Calculated properties

With DD-RSH-CAM, we obtain for Pb on Al's site in Ga3AlP4 [P-43m] (an ordered alloy) (remark: spin-orbit coupling matters here, and is left out; this method missed its lab check) a trap level E_t − E_v (1+/0) of 1.90 eV and a donor ionization energy (1+/0) of 0.48 eV.
With DD-r²SCAN, we obtain for Bi incorporated on the La sublattice in hexagonal La2O3 [P-3m1, no. 164] (net spin 1 μB at charge +1 and 0 μB at charge 0) (remark: one charge is never the lowest (negative U); the host itself traps this carrier about as well) a trap level E_t − E_v (1+/0) of 1.30 eV and a donor ionization energy (1+/0) of 4.73 eV.
Calculations on C on Se's site beside C on Se's site in the same plane in free-standing monolayer 2H-WSe2 with r²SCAN+rVV10 + spin-orbit coupling (remark: such values missed their lab check) yield an acceptor ionization energy (0/1−) of 0.76 eV, a trap depth E_c − E_t (0/1−) of 0.65 eV, a (0/-1) transition level referenced to vacuum of -4.33 eV, a trap level E_t − E_v (1−/2−) of 1.77 eV, a trap depth E_c − E_t (1−/2−) of -0.36 eV and a (-1/-2) transition level referenced to vacuum of -3.32 eV.
With HISS, we obtain for P incorporated on the C sublattice neighboring interstitial C in 4H-SiC (on the quasi-cubic site of C, net spin 0 μB at charge +3 and 1 μB at charge +2, in a metastable form at charge +3) (remark: it has rearranged away from the named sites; the pair isn't bound at some charges; this method missed its lab check) a trap level E_t − E_v (3+/2+) of 0.60 eV and a trap depth E_c − E_t (3+/2+) of 3.08 eV.
With HSE06 + a hydrogenic model with r²SCAN's band mass, we obtain for Ga incorporated on the Mg sublattice in Zn7MgSe8 [F-43m, no. 216] (an ordered alloy) (remark: the host's gap may be too narrow; this method missed its lab check) a trap level E_t − E_v (1+/0) of 2.47 eV and a donor ionization energy (1+/0) of 0.02 eV.
Calculations on interstitial Al in alpha-Al2O3 [R-3c] (net spin 1 μB at charge 0 and 0 μB at charge -1, in a metastable form at charge -1) with DD-r²SCAN yield an acceptor ionization energy (0/1−) of 8.74 eV and a trap depth E_c − E_t (0/1−) of 1.41 eV.
With HSE06 on r²SCAN geometries, we obtain for an extra W atom in amorphous SiOₓ with x = 1.5 (mean over cells' lowest sites) (remark: not checked against measurements; the glass is a bond-switching model; charge or spin leaves the guest in some cells; inside a band) a trap level E_t − E_v (3+/2+) of -0.70 eV.
Calculations on Ca on Al's site in ScAl7N8 [Cm] (an ordered alloy, on the 2a site with 4 N neighbours at a mean 1.91 Å) with r²SCAN with HSE06 band edges + a polaron self-interaction correction (remark: the host's gap may be too narrow; this method missed its lab check) yield an acceptor ionization energy (0/1−) of 1.37 eV and a trap depth E_c − E_t (0/1−) of 3.98 eV.
Calculations on Ir on Sr's site in cubic SrTiO3 [Pm-3m] with r²SCAN with HSE06 band edges (remark: spin-orbit coupling matters here, and is left out; less sure for a partly filled d or f shell; an unsure finite-size correction; the host's gap is unsure) yield a trap level E_t − E_v (5+/3+) of 0.79 eV and a trap depth E_c − E_t (5+/3+) of 2.54 eV.
With DD-RSH-CAM, we obtain for Na incorporated on the Ga sublattice in Al3GaP4 [P-43m, no. 215] (an ordered alloy) (remark: not converged with the cell's size) a trap level E_t − E_v (1+/0) of 0.26 eV and a donor ionization energy (1+/0) of 2.20 eV.
With dielectric-dependent range-separated hybrid r²SCAN, we obtain for intralayer interstitial Mn in free-standing monolayer MoTe2 (2H phase) (remark: such values missed their lab check) a trap level E_t − E_v (1+/0) of 0.61 eV, a donor ionization energy (1+/0) of 1.29 eV, a (+1/0) transition level referenced to vacuum of -4.79 eV, an acceptor ionization energy (0/1−) of 1.66 eV, a trap depth E_c − E_t (0/1−) of 0.24 eV and a (0/-1) transition level referenced to vacuum of -3.74 eV.
With r²SCAN+rVV10 with HSE06 band edges, we obtain for Sc incorporated on the Sb sublattice in antimonselite (Sb2Se3) (on the 4c site with 5 Se neighbours at a mean 2.84 Å) (remark: less sure for a partly filled d or f shell; a charge may not be stable) a trap level E_t − E_v (2+/0) of 0.19 eV and a trap depth E_c − E_t (2+/0) of 1.22 eV.